{"formula": "Al on the Si site at the (111) twin boundary in MnP-type NiSi", "case": "number of solute atoms per unit GB area = 0.88 nm⁻²", "xc": "PBEsol", "remark": "not checked against measurements; the solute's site lies off the boundary plane", "segregation energy from the same sort of site in bulk NiSi (negative if bound) (most stable site) [eV]": 0.06}